At the GGA-PBEsol level, a H monomer on Ag(100) (remark: not checked against measurements) shows an energy of adsorption from the free atom (negative for stable adsorption) of -2.266 eV.

At the r2SCAN + transition-state theory with a kT/h prefactor level, a near-interface Si dangling bond with one Si–Si and two Si–O back bonds in a stack of SiO₂ on Si₀.₇₅Ge₀.₂₅(110) coherently strained to Si (1.4 Å into the amorphous SiO2 from interface 1, total charge 0, reaction: Si-F + H2O → Si-OH + HF) (remark: one path at one site in one model; an end point may not be fully relaxed; more than one step, with one saddle converged; the reactants have a lower arrangement; not checked against measurements) shows a log10(k_forward [s⁻¹]), ZPE included, at 125 °C of 7.3 and a log10(k_forward [s⁻¹]), ZPE included, at 400 °C of 9.8.

At the r²SCAN level, one Ar atom captured by the Pt monovacancy in platinum dialuminide (PtAl₂) [Fm-3m] (nearest neighbors of Ar: 8 Al) (remark: rough, from a coarse k-mesh) shows a relaxation volume of 28.6 Å^3.

At the r²SCAN level, Y on Sn's site in Zn2SnO4 [P4122] shows a nearest-neighbour Y–O distance, charge state +1 of 2.17 angstrom, a Δr(Y) from the lattice site, q = +1 of 0.29 angstrom, a nearest-neighbour Y–O distance, charge state 0 of 2.15 angstrom, a Δr(Y) from the lattice site, q = 0 of 0.09 angstrom, a nearest-neighbour Y–O distance, charge state -1 of 2.18 angstrom and a Δr(Y) from the lattice site, q = -1 of 0.11 angstrom.

According to LAK on r2SCAN geometries, GaAlAs₂ (P-4m2) with a substitutional Zn concentration of 6.8×10²⁰/cm³ (6.25% of Ga lattice sites) (ordered alloy supercell, periodic charge-neutral doping, pristine r2SCAN lattice constants, SOC not included) (remark: the same calculation in HSE06 missed its lab check) has a Moss–Burstein shift from rigid-band doping of the pure host to the same hole concentration of 0.220 eV, a hole optical mass from rigid-band filling of the pure host to the same carrier concentration of 0.498 m0 and a rigid-band unscreened plasma energy of the pristine host at equal hole density of 1.38 eV.

According to r2SCAN ΔSCF on r2SCAN+rVV10 geometries, a surface Ti atom (bonded to 8 Si, and to N of the adsorbate; 0.1 Å above the adsorbate-free surface's top heavy atom; one of 2 alike) beside intact adsorbed Sn(NMe2)4 on pristine (001) facet of C54-type TiSi₂ (at a coverage of 0.64/nm²) (remark: its lab check passed, but had no case like this; the thin slab distorts; the surface is metastable, as it has a lower form; partly dissociated, with a bond stretched by over 18%; at best metastable, as a reacted form is lower) has a titanium 2p3/2 core-electron binding energy shift (ΔCEBE) from the same level in the substrate of 0.92 eV, a Ti 2p3/2 CLS in the initial-state approximation, relative to the substrate peak of 1.24 eV and a core-hole screening contribution to the Ti 2p3/2 BE shift relative to the substrate signal of -0.32 eV.

At the r²SCAN level, cleavage along the (100) plane of germanium oxide (GeO₂) [P4₂/mnm] (rutile-type, interlayer spacing 0.50 Å at the cleavage plane, O as the top layer of each surface) (remark: on a k-mesh that may miss the band edges) shows a calculated Eg (rigid opening δ = 1.4 Å) of 2.23 eV, a calculated Eg (rigid opening δ = 1.9 Å) of 2.24 eV, a calculated Eg (rigid opening δ = 2.6 Å) of 2.28 eV and a calculated Eg (rigid opening δ = 3.6 Å) of 2.32 eV.

At the r²SCAN level, a nearest-neighbor B_Ga–Ca_Ga pair in α-gallium(III) nitride (charge -1, Cs symmetry, local vibrational mode: the highest of 8 found about its light atoms, mainly a stretch of N-B) (remark: the structure may be metastable in r2SCAN) shows a fraction of the mode's kinetic energy localized on the defect's B atom of 0.61, a fractional contribution to the kinetic energy of the mode from one nitrogen atom located 1.46 Å from the defect boron of 0.35 and a vibration angle of the defect's B atom with respect to the c-axis of 8 °.

According to r2SCAN+rVV10, interstitial Zn in BiSbTe3 [P2/m] (an ordered alloy) has a nearest-neighbour Zn–Te distance, charge state +2 of 2.55 angstrom and a nearest-neighbour Zn–Sb distance, charge state 0 of 2.60 angstrom.

At the r2SCAN ΔSCF on r2SCAN+rVV10 geometries level, a C atom (in C8H24N4Ta; bonded to 3 H and N; one of 8 alike) of the adsorbed product of the step O-H* + Ta(NMe2)5 → O-Ta(NMe2)4* + HNMe2 on a-Ta₂O₅ functionalized with OH at 4.7 groups/nm² (at a coverage of 0.79/nm²) (remark: its lab check passed, but had no case like this; one small patch, and a learned potential made the glass; the surface is metastable, as it has a lower form; the product may have lower forms) shows a binding energy Eb of the carbon 1s level with respect to the vacuum level of the surface without adsorbates (calibrated to one measured line) of 289.73 eV.

According to r²SCAN, Bᵢ in Mo₃Al [Pm-3n] (B at its preferred site, with 5 Mo and 2 Al in its coordination shell) (remark: rough, from a coarse k-mesh) has a relaxation volume of 10.6 Å^3.

According to ωB97X-D3(BJ), the reactant complex of the gas-phase abstraction Ti(N(CH3)2)3Cp + CH3 → Ti(CH3NCH2)(N(CH3)2)2Cp + CH4 (doublet state) has a scissile C–H bond distance of 1.11 angstrom, a Mayer bond order for the carbon–hydrogen bond that undergoes cleavage in the reaction of 0.95, a C–H separation for the bond created by the reaction of 3.07 angstrom and a Mayer bond order (MBO) of the C–H bond created during the reaction of 0.00.

According to LAK with a full core hole on r2SCAN geometries, an O atom (neighbours Ga at 1.88 Å (which has 6 O), Ga at 1.92 Å (5 O), Zn at 1.94 Å (4 O), Zn at 2.37 Å (5 O)) in a-InGaZnO (In:Ga:Zn = 3:2:1) (no defects, quench #6, broadening = 1 eV, energy calibrated to expt. ZnO peak) (remark: such values missed their lab check; a learned potential made the glass) has an O K-edge onset energy (σ = 0.25 Mb) of 532.55 eV, an intensity-weighted mean energy of the O K-edge absorption (528–548 eV) of 538.88 eV, a photon energy of the 1st of 2 absorption maxima at the oxygen K edge of 534.8 eV and an E_peak (O K-edge XAS, 2nd of 2 peaks) of 540.4 eV.

At the DD-r2SCAN + one-dimensional multiphonon theory with HSE06 coupling level, Pd_Ga in cubic gallium(III) phosphide (spin state with total moment 2 μB for defect charge +1 and 3 μB for defect charge 0) (remark: the spin is unsure; from an extrapolated curve; such values missed their lab check badly, and real capture can be far faster) shows a direct multiphonon hole capture cross-section at 300 K, charge state 0 of 1.4e-14 cm².

At the r²SCAN level, an O atom (bonded to 3 In and 1 Zn; 2.89 Å from the defect) at an O vacancy holding two H (charge 0; as two H on metals; the missing O was bonded to 2 In and 2 Zn; nearest metals Zn at 2.0 Å, In at 2.1 Å, Zn at 2.5 Å, In at 2.7 Å and In at 3.4 Å) in amorphous In-Zn-O with In:Zn = 1:1 (remark: not checked against measurements; a learned potential made the glass; the structure isn't a minimum in HSE06; with the core hole its sign may differ) shows an O 1s XPS binding energy shift (initial-state approximation) referenced to the mean of all O sites in the defect-free film of -0.02 eV and an initial-state contribution to the O 1s binding energy shift, referenced to the same atom with no defect present of 0.00 eV.

At the GGA-PBEsol level, the band of the B-H stretch of BH bonded to B and Si (one mode per cell) at the reacting site after the step Si-H* + B2H6 → Si-B2H5* + H2 on Si(100)-(2×1), with one H on each dimer atom (1.2 nm² cell) (remark: the product may have lower forms) shows a mean internuclear distance r of the bonds taking part in the stretch of 1.203 angstrom.

At the rev-vdW-DF2 level, the reaction SiHF₂* → SiF₂* + H* on Si-terminated ZrSi₂(021) (axes c < a < b) shows a length of the breaking Si-H bond in the transition state of 2.13 angstrom, a magnitude of the imaginary frequency at the transition state in the rigid-slab approximation of 630 cm^-1, a net atomic Bader charges summed over the adsorbate in the transition state of -0.61 e and a ZPE difference between transition state and initial state of -0.11 eV.

According to r2SCAN on r2SCAN+rVV10 geometries, one Ar atom in amorphous MgSiO3 (at one cell's bottleneck, in a ring of 3 Mg, 3 Si and 6 O atoms, centred 2.03 Å from the nearest atom of the undisturbed glass, closest contact Ar to O 2.45 Å) (remark: not checked against measurements; a learned potential made the glass; bonds of the glass change; one of the path's saddles is unconfirmed, so the barrier may be too low; a lower path may be missing) has a bottleneck energy of the easiest permeation path through the glass, relative to the permeant in vacuum of 3.40 eV and a migration barrier from the lowest-energy site to the highest saddle point on the most favorable path through the glass of 2.73 eV.

At the HSE06 ΔSCF on r2SCAN+rVV10 geometries level, a surface Hf atom (bonded to 6 O, and to F of the adsorbate; 2.7 Å below the adsorbate-free surface's top heavy atom; one of 2 alike) beside reacted hexafluorobutadiene (split into F (on Hf) and C4F5 (on O)) on hydroxylated m-HfO₂(-111) surface with terminal OH, bridging OH and H₂O coverages of 2.3, 2.3 and 2.3 nm⁻² (at a coverage of 0.76/nm²) (remark: its lab check passed, but had no case like this; other products may be lower; less sure for a transition metal in a compound) shows a hafnium 4f7/2 core-electron binding energy shift (ΔCEBE) from the same level in the substrate of 0.12 eV.

According to r²SCAN, substitutional Sn on the Si site at the Si-core 90° Shockley partial in carborundum (SiC) [F-43m] (Burgers vector 1/6⟨112⟩, line along ⟨110⟩, glide plane (111), core structure: glide set, with the double-period reconstruction, one defect per 12.3 Å of line) (remark: this method missed its lab check in Si) has a binding energy to the dislocation in charge state 0 (positive = attractive) of 0.93 eV.

According to LAK on r2SCAN geometries, an O atom (bonded to 2 Ga and 1 Zn at 1.84 to 1.85 Å) in amorphous Ga-Zn-O with Ga:Zn = 2:1 (defect-free, melt-quenched sample 8) (remark: such values missed their lab check; a learned potential made the glass) has a C_Q (e²qQ/h) of ¹⁷O of 4.71 MHz.

At the ωB97X-D3(BJ) level, the gas-phase protolysis Pt(MeCp)(CH3)3 + CH3C(O)OH → Pt(CH3C(O)O)(MeCp)(CH3)2 + CH4 shows a ΔS‡ (298 K, 1 bar, singlet path, vs. separated reactants) of -184.8 J/(mol K) and a ZPE correction to the singlet barrier height measured from the isolated reactants of -9.3 kJ/mol.

According to r2SCAN on HSE06 geometries, a nearest-neighbor Zr_Al–Zr_Al pair in corundum (aluminium oxide) (charge -1, spin 1/2, about Ci symmetry, nucleus: Zr with 6 O at 2.07 to 2.23 Å, part of the defect and with the most spin, mean of 2 alike) (remark: not checked against measurements; the sign means little, as η is near 1) has a ⁹¹Zr quadrupole coupling constant CQ of 27.3 MHz.

At the PBE0-D3(BJ)/SMD//B3LYP-D4 level, water-induced Zr–O bond scission in aqueous Zr(OH)₃-OZr(OH)₃ (a molecular model of ZrO₂) (hydrolysis pathway, in pure water, 3 extra water molecules treated explicitly) (remark: this method missed its lab check; the change with temperature is unreliable; the metal has fewer neighbors than in many solids, so may react far more easily than its film; the metal may hold too few waters; ωB97M-V's barriers on metals are below measured ones; forms with a further bridge, which can be much lower, were left out) shows a log10(k_Eyring/s⁻¹) per bond at 80 °C in pure water of 5.9 and a log10(k_Eyring/s⁻¹) per bond at 160 °C in pure water of 7.0.

According to r2SCAN ΔSCF, an O atom (neighbours Ga at 1.84 Å (which has 4 O), In at 2.12 Å (6 O), In at 2.15 Å (5 O); 3.04 Å from the defect) at interstitial H (charge -1; as H on metal; nearest metals In at 1.7 Å, In at 2.7 Å, In at 2.9 Å, In at 3.3 Å and In at 3.4 Å) in amorphous In-Ga-O with In:Ga = 2:1 (remark: not checked against measurements; a learned potential made the glass; usually not the lowest form at this charge; includes a lasting rearrangement of the glass; without the cell's charged background, about 0.2 eV higher per unit of positive charge) has a ΔBE(O 1s) relative to the O mean in the defect-free film of -0.03 eV.

According to PBEsol ΔSCF on HSE06+D3(BJ) geometries, a Mo atom (bonded to 5 S at 2.37 to 2.39 Å; 2.4 Å from the defect's centre; 2.9 Å into the monolayer MoS2 from the other interface) at an S vacancy (charge -2; spin moment 2 μB; 1.6 Å into the monolayer MoS2 from the interface) in a stack of amorphous Al2O3 on monolayer MoS2 (remark: atoms' shifts narrowly missed their lab check; one small model of the interface) has an initial-state part of the Mo 3d shift (relative to the mean line inside the monolayer MoS2 without the defect) of -1.45 eV and a final-state (screening) part of the Mo 3d shift (relative to the mean line inside the monolayer MoS2 without the defect) of -0.07 eV.

At the DD-RSH-CAM level, Ag on Al's site in Al7BN8 [Cm] (an ordered alloy, on the 4b site with 4 N neighbours at a mean 1.90 Å) shows a nearest-neighbour Ag–N distance, charge state +3 of 2.11 angstrom, a Δr(Ag) from the lattice site, q = +3 of 0.50 angstrom, a nearest-neighbour Ag–N distance, charge state +2 of 2.10 angstrom, a Δr(Ag) from the lattice site, q = +2 of 0.31 angstrom, a nearest-neighbour Ag–N distance, charge state 0 of 2.11 angstrom and a Δr(Ag) from the lattice site, q = 0 of 0.24 angstrom.

At the GGA-PBEsol level, the band of the O-H stretch of OH bonded to Hf and Si (one mode per cell) at the reacting site before the step Hf-O-H* + Hf(NMe2)4 → Hf-O-Hf(NMe2)3* + HNMe2 (earlier: HfCl4 binds at O-H and loses Cl as HCl, then H2O replaces the grafted group's Cl with OH, releasing HCl (three times)) on hydroxylated (101) face of α-cristobalite SiO₂ with 4.9 OH nm⁻² present as single silanols (1.6 nm² per periodic cell) (remark: such values missed their lab check in r2SCAN+rVV10) shows a ν̃_harm of 3541 cm^-1.

According to LDA, 4-layer GaSe in the AbbA-BaaB-AbbA-BaaB stacking order (stacking listed bottom to top, anions in uppercase) (remark: not checked against measurements; the LDA lacks long-range dispersion) has an areal binding energy per interlayer interface of 8.80 meV Å⁻².

According to r2SCAN on HSE06 geometries, a nearest-neighbor Ga_Hf–W_Hf pair in hafnium zirconate (HfZrO₄) [Pc] (polar orthorhombic phase, Hf and Zr in alternate (001) planes, charge 0, spin 1/2, about C1 symmetry, nucleus: Zr with 7 O at 2.06 to 2.27 Å, 3.39 Å from the atom with the most spin) (remark: hardly checked against measurements for such a metal; the isotropic part lacks core polarization; in a test radical the isotropic part was over 25% off the all-electron value) has a b(⁹¹Zr) (axial hf coupling, A∥ = a + 2b) of -0.67 MHz.

At the RPBE//rev-vdW-DF2 level, the reaction SiF* → F* + Si* on Rh(100) (remark: not checked against measurements) shows a surface reaction energy ΔE, each adsorbate in its own cell of 1.59 eV.

According to G0W0@ωB97X-D3(BJ)//ωB97X-D3(BJ), gaseous V(vinyl)Cl3 (name: trichloro(vinyl)vanadium) (remark: not checked against measurements) has an IE of occupied level 7, numbered from the top with degenerate levels merged of 12.5 eV, an IE of occupied level 8, numbered from the top with degenerate levels merged of 12.8 eV, an IE of occupied level 9, numbered from the top with degenerate levels merged of 13.1 eV, an IE of occupied level 10, numbered from the top with degenerate levels merged of 13.2 eV, an IE of occupied level 11, numbered from the top with degenerate levels merged of 13.7 eV and an IE of occupied level 12, numbered from the top with degenerate levels merged of 13.7 eV.